We ran PBE+D3 on Ga3InSe2Te2 (space group P3m1) and found that its calculated gap between filled and empty levels is 0.193 eV.
We ran GGA-PBE on TaNb3 (space group Fm-3m) and found that its volume is 18.1 Å³/atom.
When TiMoN2 (space group P-6) is calculated with GGA-PBE, the density of states within about 0.4 eV of the Fermi level is 0.182 states/eV per atom.
We ran GGA-PBEsol on the (1 1 0) elemental manganese surface (space group Fm-3m) (12.4-Å-thick slab) (remark: doubtful) and found that its work function is 4.43 eV. Experimentally, Mn (I-43m) has a work function of 3.83 eV (recommended value).